First-principles data

CaTm2S4 (space group No. 62) / r2SCAN / m_e* along b: 0.27 m_0 / m_e* along a: 0.57 m_0 / effective mass of electrons along the crystallographic c axis: 1.1 m_0
CsTl2AcBr6 (space group R3) / r2SCAN+rVV10 / hull distance: 90 meV/atom / cohesion energy: 3.49 eV atom⁻¹ / density ρ: 4.90 g/cc / formation energy per atom including spin-orbit coupling: -1.635 eV atom⁻¹
Y3CuN (space group Cmcm) / r2SCAN / Y 4d orbital occupancy per atom: 1.9 / Y 4d-band center vs. E_F (occupied states): -1.80 eV / Cu 3d orbital occupancy per atom: 9.7 / Cu 3d-band center vs. E_F (occupied states): -3.05 eV / N 2p orbital occupancy per atom: 4.2 / N 2p-band center vs. E_F (occupied states): -3.35 eV
MgGaSn (space group P-1) / r2SCAN / bare conduction-electron plasma energy E_p: 6.06 eV / minimum unscreened plasma energy over polarizations: 4.90 eV / ħω of the lowest plasmon: 13.16 eV / −ε_1/ε_2 at 633 nm: 0.82 / fraction of incident sunlight absorbed by an opaque specimen: 26 % / visible light transmittance of a 10 nm film: 17 %
SrRu3O12 (space group No. 161) / r2SCAN / Bader volume averaged over Sr sites: 16.2 Å^3 / Bader volume averaged over Ru sites: 12.1 Å^3 / Bader volume averaged over O sites: 18.5 Å^3
Ra2NiBr6 (space group No. 14) / r2SCAN+U+rVV10 / theoretical minimum vertical gap between the valence and conduction bands: 2.77 eV / bandgap calculated with spin–orbit coupling (SOC): 2.67 eV
LaYPd4Sn2 (space group P-6m2) / r2SCAN (remark: metallic, and in good metals electrons carry most of the heat) / electronic thermal conductivity LσT at 300 K (Wiedemann–Franz): 32 W/m-K / bulk/shear modulus ratio: 2.63 / longitudinal sound velocity: 4.21 km s⁻¹ / transverse speed of sound: 2.11 km s⁻¹ / average sound velocity: 2.37 km s⁻¹ / Debye temp.: 256 K / minimum lattice thermal conductivity: 0.62 W/m-K
AuAlS2 (space group No. 15) / r2SCAN+rVV10 / Au 5d orbital occupancy per atom: 9.6 / normalized first moment of the occupied Au 5d projected density of states about the VBM: -2.53 eV / Al 3p orbital occupancy per atom: 1.6 / S 3p orbital occupancy per atom: 4.7 / normalized first moment of the occupied S 3p projected density of states about the VBM: -3.10 eV
Sc2Mg3AgAu2 (space group No. 115) / r2SCAN / bare conduction-electron plasma energy E_p: 4.32 eV / minimum unscreened plasma energy over polarizations: 4.13 eV / ħω of the lowest plasmon: 11.81 eV / −ε_1/ε_2 at 633 nm: 0.35 / fraction of incident sunlight absorbed by an opaque specimen: 41 % / visible light transmittance of a 10 nm film: 40 %
CrSeS (space group No. 187) / r2SCAN+rVV10 shifted to the HSE06 gap / ordinary refractive index at 589 nm: 4.31 / c-axis refractive index at 589 nm: 3.67
Na3BiHg2O6 (space group No. 12) / r2SCAN / shortest Bi–O distance: 2.13 Å / shortest Hg–O distance: 2.35 Å / shortest Na–O distance: 2.36 Å
RbAuSe (space group Pmma) / HSE06 / theoretical band gap: 1.87 eV